Simulation summary

Calculations on AlCu₃Ga₂O₆ (space group C2/m, #12) with r²SCAN (remark: without LO-TO splitting) yield a top optical phonon of 744 cm-1.
With GGA-PBEsol, we obtain for NbRu5Si4 (space group P4/mmm) (remark: without LO-TO splitting) a top optical phonon of 461 cm-1.